Calculated properties

LAK on r2SCAN geometries predicts that Se-doped AlP (F-43m, 6.25% of P sites substituted, 1.5×10²¹ cm⁻³) (without spin-orbit coupling, periodic arrangement of neutral dopant atoms, undoped bulk r2SCAN cell dimensions) (remark: the same calculation in HSE06 missed its lab check) has a Fermi level above the valence band edge of 2.895 eV, an optical effective mass of the electrons of 0.472 m_e and a unscreened plasma energy of 2.11 eV.
LAK on r2SCAN geometries gives S-doped AlAs (F-43m, 6.8×10²⁰ cm⁻³, 3.12% of As sites substituted) (without spin-orbit coupling, periodic arrangement of neutral dopant atoms, undoped bulk r2SCAN cell dimensions) (remark: the same calculation in HSE06 missed its lab check) a Fermi level above the valence band edge of 2.473 eV, an optical effective mass of the electrons of 0.442 m_e and a unscreened plasma energy of 1.46 eV.